vdW-DF2 run on pyridine adsorbed on bare tetragonal W2N(001), of the β-Mo2N type, coverage 0.68 per nm², intact (remark: the surface is metastable, as it has a lower form) finished: closest bonding distance of adsorbate N to surface W = 2.14 Å
vdW-DF2 run on SiH(NMe2)3 adsorbed on W(110), with half a layer of O in threefold hollows (2×1), coverage 0.88 per nm², intact (remark: at best metastable, as a reacted form is lower in r2SCAN+rVV10) finished: closest bonding distance of adsorbate N to surface W = 2.38 Å